Computed values

At the optB88-vdW//rev-vdW-DF2 level, the reaction Ru(hfac)2(CO)2* → Ru(CF3C(O)CC(CF3)O)(hfac)(CO)2* + H* on Ru(0001) precovered with 13.2 Al per nm² (1.59 nm² cell, hfac: hexafluoroacetylacetonate) (remark: the same calculation in rev-vdW-DF2 missed its lab check on clean surfaces' barriers; the barrier may be too high, as the path starts above the reactants' lowest state; the surface itself rearranges; the layer rearranges into a higher form than its reference, and a lower one may exist; the search may have missed a lower arrangement of the layer) shows an ETS − E(gas-phase reactant) of -1.34 eV.
According to RPBE//rev-vdW-DF2, the reaction Mo((CH3)3CN)2Cl2* → Mo(CH3C(CH2)(CH3)N)((CH3)3CN)Cl2* + H* on Mo(110) precovered with 2.3 (CH3)3CN per nm² (1.75 nm² cell) has an ETS − E(gas-phase reactant) of 2.54 eV and a ΔEa,app (covered − clean), with gas-phase reference states of 4.00 eV.